First-principles data

crystal  system  theory  remark  shortest bond length Si-Ni [Å]  longest bond length Si-Ni [Å]  bond length Si-Si [Å]  bond length Si-C (to the adsorbate) [Å]
bare (010) surface of NiSi (space group Pnma, b < a and b < c)  surface Si atom (bonded to 4 Ni and Si, and to C of the adsorbate; level with the adsorbate-free surface's top heavy atom; one of 2 alike) beside intact adsorbed pyrrole, surface coverage 0.89 nm⁻²  r²SCAN+rVV10  the thin slab distorts; the surface is metastable, as it has a lower form  2.26  2.40  2.48  1.93